| crystal | symmetry | system | method | remark | result |
|---|---|---|---|---|---|
| Co5Pt2Pd | I4/mmm, No. 139 | - | r²SCAN+rVV10 | - | density of states within about 0.4 eV of the Fermi level 0.821 states/eV per atom; spin polarisation near the Fermi level -70.31 %; largest spin moment on one atom 2.171 μB |
| RhCoCu2Al6 | P3m1, No. 156 | neutral Rh_{Al} center (next to 6 Al, 3 Co, 1 Cu and 1 Rh), supercell size: 30 atoms | r2SCAN | - | density of states within about 0.4 eV of the Fermi level 0.426 states/eV per atom |
| W2RuNi | P4/mmm, No. 123 | Pd_{Ni} center, on 1 of 8 sublattice sites | r2SCAN | - | density of states within about 0.4 eV of the Fermi level 0.557 states/eV per atom |
| nickel monoboride (NiB) | Cmcm, No. 63 | Li_{Ni} center, on 1 of 12 sublattice sites | HISS | - | density of states within about 0.4 eV of the Fermi level 0.181 states/eV per atom |
| Ta2WMo5N8 | P3m1, No. 156 | Bi_{Mo} center (site 2 of 5), dopant: Bi, 20% | PBEsol | - | density of states within about 0.4 eV of the Fermi level 0.402 states/eV per atom |
| Sn4Cd2Te3S3 | Amm2, No. 38 | - | PBEsol | - | density of states within about 0.4 eV of the Fermi level 0.205 states/eV per atom |
| AuCu2 | I4/mmm, No. 139 | Ag_{Au} center, dopant: Ag, 11.1% | WC | doubtful | density of states within about 0.4 eV of the Fermi level 0.248 states/eV per atom |
| D022 vanadium trialuminide | - | - | LAK | - | density of states within about 0.4 eV of the Fermi level 0.242 states/eV per atom |
| Hf2NbZr3GeSi2 | Amm2, No. 38 | - | r2SCAN | - | density of states within about 0.4 eV of the Fermi level 0.406 states/eV per atom |
| Y3Ni2AuIn3 | P31m | - | PBEsol | - | density of states within about 0.4 eV of the Fermi level 0.626 states/eV per atom |
| RuCoAl2 | Pmm2, No. 25 | - | PBEsol | - | density of states within about 0.4 eV of the Fermi level 0.629 states/eV per atom |
| TiNiGe | P4/nmm, No. 129 | Nb_{Ti} center, on 1 of 8 sublattice sites | r²SCAN+rVV10 | - | density of states within about 0.4 eV of the Fermi level 0.554 states/eV per atom |
| rock-salt TiC | Fm-3m | Lu substituting for Ti, 1 in 16 | WC | - | density of states within about 0.4 eV of the Fermi level 0.169 states/eV per atom |
| dititanium carbide (Ti2C) | I41/amd, No. 141 | Mg_{Ti} center, on 1 of 16 sublattice sites | vdW-DF3-opt1 | - | density of states within about 0.4 eV of the Fermi level 0.614 states/eV per atom |
| BaGa3Al4 | P4/mmm | - | r2SCAN | doubtful | density of states within about 0.4 eV of the Fermi level 0.234 states/eV per atom |
| Ti2CrCo | Fm-3m, No. 225 | neutral Ti_{Co} center, supercell size: 32 atoms | BEEF-vdW | doubtful: the average over energy may be far from the value at the Fermi level itself, and can even change the other way | density of states within about 0.4 eV of the Fermi level 1.079 states/eV per atom |
| Ta4Mo3 | I4/mmm, No. 139 | - | N12 | - | density of states within about 0.4 eV of the Fermi level 0.925 states/eV per atom |
| Y2ZrInC | P4/mmm, No. 123 | Zn_{In} center, on 1 of 6 sublattice sites | r2SCAN | - | density of states within about 0.4 eV of the Fermi level 0.415 states/eV per atom |
| VNi2Ga | P63/mmc, No. 194 | neutral Vac_{Ni} center, supercell size: 32 atoms | r²SCAN+rVV10 | doubtful | density of states within about 0.4 eV of the Fermi level 0.684 states/eV per atom; spin polarisation near the Fermi level 7.33 %; net spin moment of the cell 0.969 μB; largest spin moment on one atom 1.715 μB |
| potassium hexaboride (KB6) | Pm-3m, No. 221 | - | r2SCAN | - | density of states within about 0.4 eV of the Fermi level 0.231 states/eV per atom |
| La3Pd2Au3 | Cmcm, No. 63 | - | HSE06 | - | density of states within about 0.4 eV of the Fermi level 0.448 states/eV per atom |
| Ca6AgGa5 | Cmmm | - | HSE06 | - | density of states within about 0.4 eV of the Fermi level 0.407 states/eV per atom |
| Pd5SnSi | P4/mmm, No. 123 | neutral V_{Pd} center (12-fold site), supercell size: 28 atoms | optB88-vdW | - | density of states within about 0.4 eV of the Fermi level 0.249 states/eV per atom |
| MnAl12 | Im-3, No. 204 | Re_{Mn} center, on 1 of 4 sublattice sites | optB88-vdW | - | density of states within about 0.4 eV of the Fermi level 0.294 states/eV per atom |